Within ωB97M-V//ωB97X-D3(BJ), gaseous SiF2I (name: difluoroiodosilyl radical) is found to have a I 5p share of the extra electron's orbital in the relaxed anion of 35 %, a Si 3s share of the extra electron's orbital in the relaxed anion of 28 %, a Si 3p share of the extra electron's orbital in the relaxed anion of 24 %, a F 2p share of the extra electron's orbital in the relaxed anion of 9 % and a root-mean-square radius of the extra electron's orbital in the relaxed anion of 2.2 Å.
Within ωB97M-V//ωB97X-D3(BJ), gaseous SO2I2 (name: diiododioxosulfur) is found to have a I 5p share of the extra electron's orbital in the relaxed anion of 70 %, a S 3s share of the extra electron's orbital in the relaxed anion of 11 %, a O 2p share of the extra electron's orbital in the relaxed anion of 10 %, a S 3p share of the extra electron's orbital in the relaxed anion of 6 % and a root-mean-square radius of the extra electron's orbital in the relaxed anion of 2.4 Å.